Task: estimate the PW91 result for HfGeO4 (Cmmm) (-1.6% biaxial strain in the (010) plane).
Answer: calculated smallest direct gap 1.827 eV

Task: estimate the DFT (PBEsol) result for ZrNbGe4 (F222).
Answer: density of states within about 0.2 eV of the Fermi level 0.314 states/eV per atom

Task: estimate the WC result for NbZr3N4 (Cmmm).
Answer: density of states within about 0.2 eV of the Fermi level 0.391 states/eV per atom

Task: estimate the DFT (PBE) result for CoCu (C2/m).
Answer: shortest distance from Cu to its first shell of neighbours 2.458 Å and longest distance from Cu to its first shell of neighbours 2.646 Å

Task: estimate the DFT (PBEsol) result for Co2Ag (I4/mmm).
Answer: density of states within about 0.2 eV of the Fermi level 0.812 states/eV per atom, mean Fermi velocity 3.590 10⁵ m/s, spin polarisation near the Fermi level -60.37 % and largest spin moment on one atom 1.629 μB

Q: What does DFT (PBE) give for Li2FeCoP2 (P-4m2) (-0.5% equibiaxial strain in (001))?
A: The calculated band gap is 0.00 eV.

Q: What does DFT (PBEsol) give for LaSb5O12 (R-3m) (remark: doubtful)?
A: The hole mass (harmonic mean over directions) is 1.624 m_e.

Q: What does PW91 give for CoNi4Si10 (Immm) (+2% uniaxial strain along [001])?
A: The density of states within about 0.4 eV of the Fermi level is 0.245 states/eV per atom, the energy relative to the unstrained cell is 2.571 meV/atom and the uniaxial stress, positive in tension is 3.135 GPa.

Task: estimate the r2SCAN meta-GGA result for PbSi4CGe4 (Imm2) (+1% equibiaxial strain in (001)).
Answer: calculated band gap 0.00 eV

Task: estimate the DFT (PBEsol) result for Ni3Au3Sn2 (Amm2).
Answer: density 13.10 g/cm³, mean distance to the nearest neighbour 2.624 Å, lattice constant a 4.148 Å, lattice constant b 5.589 Å, lattice constant c 10.99 Å and mean distance from the Ni site to its first shell of neighbours 2.628 Å

Q: What does MACE-MPA-0 (machine-learned potential) give for C15 ZrW2?
A: The lowest optical phonon at the zone centre (negative if imaginary) is 95.35 cm⁻¹.

Q: What does PET-MAD-S 1.6 (machine-learned potential) give for MgZnSi (P-6m2) (remark: doubtful: it relaxed to a cell whose proportions differ from the given one's by over 8%)?
A: The volume is 18.0 Å³/atom.

Q: What does revPBE give for rock-salt NbC (Fm-3m)?
A: The density of states within about 0.2 eV of the Fermi level is 0.375 states/eV per atom and the mean Fermi velocity is 7.963 10⁵ m/s.

Task: estimate the DFT (PBEsol) result for TiMo2 (Fmmm) (+0.5% equibiaxial strain in (010)).
Answer: lattice constant a 3.133 Å, lattice constant b 4.494 Å, lattice constant c 13.19 Å, density 8.578 g/cm³, mean distance to the nearest neighbour 2.684 Å and shortest distance from Ti to its first shell of neighbours 2.714 Å

Q: What does DFT (PBEsol) give for talmessite (Ca2MgH4As2O10)?
A: The mean electron mass is 0.46 m_e.

Task: estimate the SCAN result for Au2Pb (Fd-3m) (+3.6% equibiaxial strain in (110)).
Answer: energy relative to the unstrained cell 15.40 meV/atom and mean in-plane stress, positive in tension 3.361 GPa